formula	space group	case	method	density of electronic states g(E) within roughly 0.4 eV on either side of the Fermi level [states/eV per atom]	spin polarization near E$_F$ [%]	total spin magnetic moment of the cell [μ_B]	largest on-site spin moment [μ_B]
VFeCoGa	F$\bar{4}$3m	point defect Ge$_\text{Ga}$, dopant: Ge, 12.5%	PBEsol	0.855	46.38	8.73	0.682